First-principles data

1. α-Ge, interstitial W atom: r2SCAN r_min(W–Ge), charge state q = +1 2.46 Å, r_min(W–Ge), charge state q = 0 2.44 Å
2. zinc-blende GeSi, W replacing Si: DD-RSH-CAM r_min(W–Ge), charge state q = 0 2.47 Å, displacement of W from the lattice site in charge state 0 0.13 Å